Calculated properties

[scalar-relativistic Hartree-Fock] pair of neutral O atoms in vacuum, collision: head-on, energy: CM frame, electronic state: lowest found (remark: not checked against measurements): r_min(E = 1 eV) = 0.985 Å, r_min(E = 3 eV) = 0.940 Å, r_min(E = 10 eV) = 0.852 Å, r_min(E = 100 eV) = 0.571 Å, r_min(E = 300 eV) = 0.416 Å, r_min(E = 1000 eV) = 0.2494 Å
[HSE06 on r2SCAN geometries] amorphous InGaZnO4 of low density (5.24 g/cm³), O atom (bonded to 2 In, 1 Ga and 1 Zn; 3.01 Å from the defect) at an O vacancy (charge 0; the missing O was bonded to 2 Ga and 1 Zn; nearest metals Zn at 1.4 Å, Ga at 1.7 Å, Ga at 2.8 Å, Ga at 3.6 Å and In at 3.7 Å) (remark: such values missed their lab check; a learned potential made the glass): ¹⁷O C_Q = -3.10 MHz
[r2SCAN+rVV10] one Y atom on suspended single-layer 1T-SnS₂ with a closest-spaced pair of V_S, one per face, transition state for permeation through the layer: magnitude of z relative to the sheet midplane = 1.77 Å, q_Bader(Y) = 1.86 e, m_Hirshfeld(Y) = 0.05 μ_B, total magnetization = 1 μ_B, shortest Y–S interatomic distance = 2.59 Å, shortest Y–Sn interatomic distance = 3.05 Å
[rev-vdW-DF2//r2SCAN+rVV10] imidazole adsorbed on β-Si3N4(0001) with 6.0 NH2 and 6.0 NH per nm², associative (non-dissociative) adsorption at 0.67 nm⁻² (remark: not checked against measurements): adsorbate binding energy Eb (more negative = stronger binding) = -0.52 eV
[PBEsol on rescaled r2SCAN geometries] AlIr (space group Pm3̄m) (remark: not checked against measurements): bulk ballistic G/A along [111] (T = 300 K) = 0.325 ×10¹⁵ S/m²
[RPBE-D3//r2SCAN+rVV10] AlMe2Cl adsorbed on hydroxylated hexagonal La2O3(0001), with 10.0 OH per nm², associative (non-dissociative) adsorption at 0.83 nm⁻² (remark: not checked against measurements; one of several forms of this termination; the surface is metastable, as it has a lower form): adsorption energy referenced to half a gas-phase [AlMe2Cl]2 molecule = -1.93 eV
[PBE0-D3(BJ)//ωB97X-D3(BJ)] gas-phase ion-pair formation e⁻ + C6H5Br → C6H4Br⁺ (SMILES Brc1[c]cccc1) + H⁻ + e⁻, parent molecule: bromobenzene (remark: not checked against measurements): thermodynamic threshold (T = 0 K) = 12.71 eV
[RPBE] H₂S(ads) on clean Ru(101̄0), coverage 1.09 per nm², reacted: split into S (on Ru) and 2 × H (on Ru), 2 S-H bonds opened (remark: the same calculation in r2SCAN+rVV10 missed its lab check; other products may be lower): E_ads for reactive adsorption from the gas phase (negative if exothermic) = -3.15 eV
[a mean-field microkinetic model on r2SCAN+rVV10//rev-vdW-DF2 (worse than guessing on published processes)] thermal CoSi₂ ALD on Si-terminated CoSi₂(111) with the β-diketonate precursor Co(acac)3 pulsed before the co-reactant SiH₂I₂, doses: 10 Pa for 2 s then 100 Pa for 10 s, with 5 s purges, acac: acetylacetonate (remark: this model missed its lab check; growth from the precursor alone may be false; the model has no sink for the precursor's carbon, so any that stays limits growth; no growth of CoSi2, with solid SiO2 favoured; that may be false, as this functional puts deposition too far uphill; not yet steady): net growth per cycle of cobalt at a deposition temperature of 100 °C = 0.00 atoms/nm², net growth per cycle of silicon at a deposition temperature of 100 °C = 0.00 atoms/nm²
[HSE06 ΔSCF on r2SCAN+rVV10 geometries] α-cristobalite SiO2(101) with 4.9 single silanols per nm², C atom (in C6H16NSi; bonded to 3 H and C; one of 2 alike) of the adsorbed product of the step O-H* + SiMe3(NEt2) → O-SiMe2(NEt2)* + CH4, coverage 0.61 per nm² (remark: not checked against measurements; the product may have lower forms): core-level C 1s binding-energy shift (relative to C bonded to 3 H and C in gaseous SiMe3(NEt2)) = 0.13 eV
[r2SCAN+rVV10] orthorhombic Pca2_1 ZrO₂:Ce with Ce on 12.5% of cation sites and the dopants put into adjacent cation planes in turn, the planes normal to the polar phase's c axis, homogeneous switching, Pca2_1 → Pbcm → Pca2_1 with O crossing the cation planes, stress-free Zr₂₈Ce₄O₆₄ cell (remark: this method missed its lab check; real films switch at far lower fields): intrinsic Ec from the steepest slope of the path (forward) = 12.7 MV/cm, backward-switching intrinsic Ec, from the steepest gradient of the energy–polarization path = 12.7 MV/cm
[ωB97X-D3(BJ)] gaseous RhMeF2, name: difluoro(methyl)rhodium: distance between Rh and C = 2.000 Å, rhodium–fluorine distance (centre to ligand) = 1.850 Å, minimum C-Rh-F angle = 91 degrees, ∠(C–Rh–F)_max = 98 degrees, F-Rh-F bond angle = 171 degrees
[r²SCAN] gallium mononitride (GaN), P_{N}–Hᵢ, charge +1, Cs symmetry, local vibrational mode: the 4th highest of 6 found about its light atoms, in a phonon gap (remark: its lab check passed, but had no case like this; the structure may be metastable in r2SCAN): harmonic frequency shift on replacing the defect's hydrogen with deuterium = -91.3 cm^-1, harmonic isotopic frequency ratio ω_H/ωD (D substituted for the H atom of the defect) = 1.220, ν_harm(¹⁵N) − ν_harm(¹⁴N) for substitution of one N at a distance of 1.02 Å from the defect H = -6.3 cm^-1
[r2SCAN+rVV10] substitutional Sr_Hf defect at the (010) 180° domain wall of Pca2_1 HfO₂, defect at (0, 0, 0) of the nonpolar prototype cell, charge state -2, one per 53 Å² of a wall that preserves the tetragonal pattern and polar-layer registry and moves with each O staying in its cation tetrahedron (remark: not checked against measurements): domain-wall motion barrier without the defect, for the same wall area = 0.264 eV
[RPBE//rev-vdW-DF2] CH₃N(C)CH₃ adsorbed on the Cu (111) facet (remark: the same calculation in rev-vdW-DF2 missed its lab check): formation energy relative to CH₄(g), NH₃(g) and H₂(g) = 4.88 eV
[r2SCAN+rVV10 with HSE06 band edges] trigonal Te (space group P3121), Se on Te's site, in the growth that favours it most, with chemical potentials relative to the elements of -0.06 eV for Se and 0 eV for Te (remark: an unsure finite-size correction; the defect may not keep this charge in a larger cell; not checked against measurements): formation energy at the VBM for charge state -1 = 1.02 eV
[r2SCAN+rVV10] germanium (100)-(2×1) surface with one SH group and one hydrogen atom per dimer and the groups lined up on one side of the row, band of the bend of GeH bonded to three Ge (8 modes per cell), in-plane cell area of 1.3 nm² (remark: not checked against measurements; this method's intensities are noisy on Si and Ge, and weak ones by twofold or more): integrated IR absorption intensity per cell, polarised along the surface normal = 1.7 km/mol
[HSE06 ΔSCF] Al2O3/SiO2 on Si(001), O atom (bonded to 1 Si at 1.64 Å and 2 Al at 1.87 to 1.92 Å; 0.5 Å into the amorphous SiO2 from the SiO2/Al2O3 interface nearest the channel's lower face) in a stack (remark: atoms' shifts narrowly missed their lab check; one small model of the interface): ΔEB(O 1s) relative to the average inside the amorphous SiO₂ on the upper channel face = 0.19 eV
[r2SCAN+rVV10] CoCp2 adsorbed on hydroxylated α-Al2O3(0001), with 15.3 bridging OH per nm², coverage 0.73 per nm², intact: substrate deformation energy E_def,sub = 0.02 eV, adsorbate contribution to the deformation energy = 0.02 eV, interaction energy (E_int) of the distorted fragments, adsorbate and surface = -0.79 eV, nonlocal dispersion component of E_ads = -0.42 eV
[binary-encounter-Bethe (BEB) theory on Hartree-Fock orbitals with an ωB97M-V threshold] gaseous MoO2FCl, name: chlorofluorodioxomolybdenum (remark: not checked against measurements; Hartree-Fock's electronic state may differ from DFT's): Maxwellian-averaged ionization rate coefficient at an electron temperature of 2 eV = 5.4e-17 m³/s, Maxwellian-averaged ionization rate coefficient at an electron temperature of 3 eV = 7.1e-16 m³/s, Maxwellian-averaged ionization rate coefficient at an electron temperature of 5 eV = 6.7e-15 m³/s, Maxwellian-averaged ionization rate coefficient at an electron temperature of 10 eV = 4.7e-14 m³/s
[scalar-relativistic r2SCAN] an isolated pair of neutral S and Sn atoms, lowest electronic state found, the interaction energy over the bare nuclei's repulsion (remark: not checked against measurements): screening function φ(1.2 Å) = 0.00564, screening function φ(1.3 Å) = 0.00396, screening function φ(1.4 Å) = 0.00263, screening function φ(1.5 Å) = 0.00160, screening function φ(1.6 Å) = 0.000798, screening function φ(1.8 Å) = -0.000242
[transition-state theory on r2SCAN+rVV10] bare Mo(110), reaction MoO2(acac)2 → C10H13MoO6* + H* (by C-H scission; MoO2(acac)2 = bis(acetylacetonato)dioxomolybdenum) at a full inhibitor layer of bis(dimethylamino)dimethylsilane (bound by SiMe2(NMe2)2 → SiC6H17N2* + ½ H2; 2.0 per nm²), 1.54 nm² cell, gas at 10 Pa (remark: not checked against measurements; a product has no bond to the surface, and might desorb; assumes that the H is carried off; the adsorbed precursor is ionized, so this holds only at about one per cell; the inhibitors move aside, over an unknown barrier; with estimated vibrations): log₁₀ of the net reaction rate per surface site (s⁻¹) at 150 °C, side reactions ignored = -1.4, log₁₀ of the net reaction rate per surface site (s⁻¹) at 250 °C, side reactions ignored = -2.1, log₁₀ of the net reaction rate per surface site (s⁻¹) at 350 °C, side reactions ignored = -2.6
[RPBE on rescaled rev-vdW-DF2 geometries] a layer of atomic F on the Pt(111) surface, 10.6 F atoms/nm² (remark: the same calculation in rev-vdW-DF2 missed its lab check on pure metals): mean adsorption energy per F atom (F taken from gaseous HF minus ½ H2, negative if exothermic) = 1.11 eV
[RPBE//rev-vdW-DF2] the reaction Rh(acac)3(g) + 3/2 BH3(g) → Rh(s) + 3/2 BH2OC(CH3)(CHC(CH3)(O))(g) + 3/2 Hacac(g), Hacac: acetylacetone (enol), acac: acetylacetonate (remark: this method missed its lab check, putting depositions too far uphill): ΔE_elec of reaction = -3.52 eV, reaction free energy ΔG(T = 200 °C, pi = 1 bar for each gas) = -3.99 eV, reaction free energy ΔG(T = 300 °C, pi = 1 bar for each gas) = -4.11 eV, reaction free energy ΔG(T = 400 °C, pi = 1 bar for each gas) = -4.22 eV